Simulation summary

1. low quartz (SiO<sub>2</sub>), F substitutional on O complexed with an O vacancy, charge 0, spin 1/2, about C1 symmetry, nucleus: F with 1 Si at 1.59 Å, part of the defect, 2.83 Å from the atom with the most spin: HSE06 (remark: in a test radical the isotropic part was over 25% off the all-electron value) isotropic ¹⁹F hyperfine coupling a 30.9 MHz, axial ¹⁹F hyperfine coupling b (A∥ = a + 2b) 6.48 MHz